reaction Rh(CH2CHCHCH2)Cp(g) + 19/2 O2(g) → Rh(s) + 9 CO2(g) + 9/2 H2(g) + H2O(g) / rev-vdW-DF2 (remark: this method missed its lab check, putting depositions too far uphill) / ΔE_rxn (electronic) -39.13 eV / free energy change of the reaction at 200 °C, 1 bar of each gas -41.65 eV / free energy change of the reaction at 300 °C, 1 bar of each gas -42.07 eV / free energy change of the reaction at 400 °C, 1 bar of each gas -42.51 eV
reaction Ti(CH3CH(CH3)O)3(NH)* → Ti(CH3CH(CH3)O)3* + NH* on N/Ti-terminated TiN(100) / optB88-vdW//rev-vdW-DF2 (remark: this method puts whole depositions too far uphill) / ΔE of reaction with adsorbates at infinite separation 1.87 eV
non-polar orthorhombic (Pbcn) HfO2 with Sn on 3.12% of the cation sites and uncompensated vacancies on 1.56% of the O sites, stress-free, one quasi-random Hf31SnO63 cell / r²SCAN+rVV10 / mean net Bader charge of Sn 1.47 e / mean net Bader charge of Hf 2.73 e / mean net Bader charge of O -1.37 e
a-Al2O3 with OH coverage of 7.2 nm⁻², surface Al atom (bonded to 5 O, and to O of the adsorbate; 2.0 Å below the adsorbate-free surface's top heavy atom) beside intact adsorbed RuCpEt(CO)2, coverage 0.90 per nm² / r²SCAN+rVV10 (remark: one small patch, and a learned potential made the glass; the surface is metastable, as it has a lower form) / minimum Al–O bond length 1.82 Å / d_max(Al–O) 2.01 Å / surface–adsorbate Al–O bond length 2.20 Å